First-principles data

We ran r²SCAN on Ag10InSn (C2/m) and found that its lowest zone-centre optic mode frequency (negative when imaginary) is 50.42 1/cm. We ran PET-OMAD-S (machine-learned potential) on CaHg2ZnS4 (P3m1) (remark: without LO-TO splitting) and found that its highest-frequency Γ mode without LO–TO splitting is 328 1/cm.